Computed values

With r2SCAN, we obtain for a Zn atom (bonded to 4 O; 3.02 Å from the defect) at interstitial H (charge +1; as a hydroxyl; nearest metals Zn at 2.5 Å, Zn at 2.6 Å, In at 2.7 Å, Zn at 2.9 Å and Zn at 3.0 Å) in a-InGaZnO4 cooled at a rate of 3 × 10¹² K/s (remark: such values missed their lab check; a learned potential made the glass) a ⁶⁷Zn quadrupole coupling C_Q (eQV_zz/h) of 25.7 MHz and an asymmetry η_Q of the quadrupole coupling tensor of 0.55.